Calculated properties

gaseous Te(OH)(OEt), name: ethoxo(hydroxo)tellurium
functional: ωB97X-D3(BJ)
shortest center-to-ligand Te-O distance: 1.933 Å
maximum centre-to-ligand Te–O distance: 1.950 Å
angle between two Te–O bonds: 99 deg